Q: What does r2SCAN+rVV10 give for EuRbBr3 [I4/mcm]?
A: The mean atomic volume is 37.8 Å³ per atom.

Q: What does r2SCAN meta-GGA give for SrRhSi2 [R-3m]?
A: The mean atomic volume is 20.1 Å³ per atom.

Q: What does r2SCAN meta-GGA give for half-Heusler BiCuMg [F-43m]?
A: The mean atomic volume is 21.4 Å³ per atom.

Q: What does r2SCAN meta-GGA give for Sr2IF3 [C2/m]?
A: The mean atomic volume is 22.1 Å³ per atom.

Q: What does r2SCAN+rVV10 give for PaKRbBr6 [P-31c]?
A: The mean atomic volume is 40.6 Å³ per atom.

Q: What does r2SCAN meta-GGA give for ThCr2Si2-type Ir2YbSi2?
A: The mean atomic volume is 16.3 Å³ per atom.

Q: What does r2SCAN meta-GGA give for Au6Mg2Ca [Immm]?
A: The mean atomic volume is 20.0 Å³ per atom.

Q: What does r2SCAN meta-GGA give for LaO4N [Pmmn]?
A: The mean atomic volume is 12.9 Å³ per atom.